Computed values

[r2SCAN] monoclinic ZrO2 [P21/c], Ge on Zr's site next to N on O's site, charge +4, at a 3-fold site of O, C1 symmetry: shortest N–O bond length at the defect = 1.293 Å, net μ_spin = 1 Bohr magnetons